MgZr2ScRu2 in P4mm by vdW-DF (remark: doubtful: it includes the strain energy of another functional's geometry) -> energy relative to the I4mm order -4.191 meV/atom
VWMoPd in P4mm, P4mm configuration, 29% heteroatomic pairs by HISS (remark: doubtful: it includes the strain energy of another functional's geometry) -> energy relative to the I4mm order -32.79 meV/atom